DFT results

Formula  Symmetry  System  Theory  Mean separation of the defect's nitrogen atom from 3 neighbouring tungsten atoms [angstrom]  net spin magnetic moment [μB]
2H-tungsten disulfide  P6₃/mmc  defect pair of a N dopant on a S site and a vacant S site (NS–VS), 2H, measured lattice constants, charge state -1, point group C1  r2SCAN  2.017  0